Computed values

vdW-DF2 run on Al4 Sr1 Y1 (F4̄3m, #216) finished: volume = 22.5 Å³/atom
DFT (r2SCAN) run on Ce3Ni2O6 (I4/mmm) (remark: doubtful) finished: volume = 12.9 Å³/atom
DFT-LDA run on Au1 Sb1 (Cmcm, #63) (remark: doubtful: it relaxed to a cell whose proportions differ from the given one's by over 8%) finished: volume = 22.9 Å³/atom
PET-MAD-S 1.6+D3(BJ) (machine-learned potential) run on InAl4BiSb4 (Cm) finished: volume = 30.6 Å³/atom